First-principles data

## zirconium iridium platinum silicide Zr2Ir3PtSi4 (P-4m2, no. 115), neutral Zr interstitial (Zr_i), 30-atom cell, from the pure elements
vdW-DF2 results
remark: doubtful: it includes the strain energy of another functional's geometry
E_f: 6.48 eV

## MgSc2Sn intermetallic (P4/mmm, no. 123), neutral Mg-site vacancy (V_Mg), 32-atom cell, from the pure elements
DFT-r2SCAN results
E_f: 1.00 eV

## CaLaNi4In2 (Pmm2), neutral La vacancy, 32-atom cell, from the pure elements
DFT-r2SCAN results
E_f: 3.12 eV

## CdHg2SeTe2 (I-4m2, no. 119), neutral Hg-on-Te antisite defect (Hg_Te), 30-atom cell, from the pure elements
DFT-HSE06 results
remark: doubtful: it includes the strain energy of another functional's geometry
E_f: 2.04 eV

## SrCaAuAl intermetallic (Amm2, no. 38), neutral Ca interstitial (Ca_i), 24-atom cell, from the pure elements
r2SCAN+SOC results
remark: doubtful: it includes the strain energy of another functional's geometry
E_f: 1.69 eV

## Sc3IrGa3 intermetallic (C2/m, no. 12), neutral Ga-site vacancy (V_Ga) (next to 1 Ga, 1 Ir and 7 Sc), 42-atom cell, from the pure elements
PET-MAD-S 1.6 (machine-learned potential) results
E_f: 1.49 eV

## Ba2SrCa (P4mm), neutral Ba-on-Ca antisite, 32-atom cell, from the pure elements
r2SCAN+SOC results
remark: doubtful: it includes the strain energy of another functional's geometry
E_f: 0.05 eV

## indium gold antimonide InAu2Sb (P-6m2, no. 187), neutral Sb-on-In antisite defect (Sb_In), 32-atom cell, from the pure elements
DFT-PBEsol results
remark: doubtful
E_f: 0.61 eV

## Co2NiAl3 intermetallic (P4/mmm, no. 123), neutral interstitial N atom (N_i), 24-atom cell, from the pure elements
DFT (LDA) results
remark: doubtful: it includes the strain energy of another functional's geometry
E_f: 0.62 eV

## La3Pd4 intermetallic (P21/m, no. 11), neutral Pd-site vacancy (V_Pd) (next to 6 La and 3 Pd), 28-atom cell, La-rich
DFT-PBEsol results
E_f: 0.15 eV

## UFeGa5 intermetallic (P4/mmm, no. 123), neutral Ga-on-Fe antisite defect (Ga_Fe), 28-atom cell, from the pure elements
MACE-MPA-0 (machine-learned potential) results
E_f: 0.90 eV

## YMnCrSi2 (I-4m2), neutral C interstitial, 25-atom cell, from the pure elements
PET-OMat-S (machine-learned potential) results
E_f: 0.26 eV

## Cu2ZnGeS2Te2 (Fmm2), neutral Zn-on-Ge antisite, 32-atom cell, from the pure elements
SOGGA results
remark: doubtful: it includes the strain energy of another functional's geometry
E_f: -0.55 eV

## LaPSZn (R-3m, no. 166), neutral P-site vacancy (V_P), 32-atom cell, from the pure elements
DFT-PBEsol results
E_f: 2.54 eV

## barium niobium oxide Ba3Nb4O12 (Im-3m, no. 229), neutral interstitial H atom (H_i), 38-atom cell, from the pure elements
DFT-HSE06 results
remark: doubtful: it includes the strain energy of another functional's geometry
E_f: 0.97 eV

## B2Ba2MgS6 (C2/m, no. 12), neutral Ba interstitial (Ba_i), 33-atom cell, from the pure elements
DFT-HSE06 results
remark: doubtful: two programs disagree under PBEsol
E_f: -0.65 eV

## calcium tin antimonide CaSn2Sb (P4/mmm, no. 123), neutral Sn-site vacancy (V_Sn), 32-atom cell, from the pure elements
DFT-r2SCAN results
E_f: -0.01 eV

## hafnium titanium sulfide Hf4TiS10 (P-3m1, no. 164), neutral S-site vacancy (V_S) (site 2 of 5), 45-atom cell, from the pure elements
r2SCAN+D3(BJ)-ATM results
E_f: 1.79 eV

## S2Se3TeZr3, neutral Zr-site vacancy (V_Zr) (next to 4 S and 2 Se) in a sheet, 27-atom cell, from the pure elements
vdW-DF-C09 results
remark: doubtful: it includes the strain energy of another functional's geometry
E_f: 6.13 eV

## GaAlSb2 (R3m), neutral Al vacancy (site 2 of 2), 32-atom cell, from the pure elements
DFT-PBEsol results
remark: doubtful
E_f: 2.13 eV

## cesium potassium zinc antimonide Cs2K2ZnSb2 (R-3m, no. 166), neutral Sb-site vacancy (V_Sb), 28-atom cell, from the pure elements
r2SCAN+D4 results
E_f: 2.91 eV

## Ge3SSn3Te5 (P1, no. 1), neutral S interstitial (S_i), 24-atom cell, from the pure elements
SevenNet-l3i5 (machine-learned potential) results
remark: doubtful
E_f: 0.89 eV

## Co2PtNiAl4 (R-3m), neutral Al-on-Pt antisite, 32-atom cell, from the pure elements
DFT-HSE06 results
remark: doubtful: it includes the strain energy of another functional's geometry
E_f: 3.54 eV

## TiCo6Si5 (P2/m), neutral Si vacancy (12-fold site), 48-atom cell, from the pure elements
DFT-r2SCAN results
remark: doubtful: it relaxed to a cell whose proportions differ from the given one's by over 8%
E_f: 1.19 eV

## Ru4Pt3 intermetallic (I4/mmm, no. 139), neutral Pt-on-Ru antisite defect (Pt_Ru) (site 2 of 2), 35-atom cell, Ru-rich
DFT-r2SCAN results
E_f: 0.03 eV

## calcium yttrium selenide Ca6YSe8 (Fm-3m, no. 225), neutral Se-site vacancy (V_Se) (6-fold site), 30-atom cell, from the pure elements
DFT-HSE06 results
remark: doubtful: it includes the strain energy of another functional's geometry
E_f: 0.94 eV

## LaYSc6 intermetallic (P-6m2, no. 187), neutral Y interstitial (Y_i), 24-atom cell, from the pure elements
MACE-MPA-0 (machine-learned potential) results
E_f: 2.00 eV

## Ti2Al intermetallic (P-62m, no. 189), neutral Al-site vacancy (V_Al), 36-atom cell, Al-rich
SG4 results
remark: doubtful: it includes the strain energy of another functional's geometry
E_f: 3.51 eV

## YAl intermetallic (Pm-3m, no. 221), neutral Al-site vacancy (V_Al), 32-atom cell, Al-rich
DFT-PBEsol results
E_f: 1.36 eV

## La2AgAu3Sn4 intermetallic (P-4m2, no. 115), neutral La-site vacancy (V_La), 30-atom cell, from the pure elements
r2SCAN+SOC results
remark: doubtful: it includes the strain energy of another functional's geometry
E_f: 3.79 eV

## Co4Cu intermetallic (I4/mmm, no. 139), neutral Co-site vacancy (V_Co) (next to 12 Co), 25-atom cell, Cu-rich
DFT-HSE06 results
remark: doubtful: it includes the strain energy of another functional's geometry
E_f: 0.78 eV

## BBa2Pt6Sb (R-3m, no. 166), neutral Ba-site vacancy (V_Ba), 30-atom cell, from the pure elements
rev-vdW-DF2 results
remark: doubtful: it includes the strain energy of another functional's geometry
E_f: 3.76 eV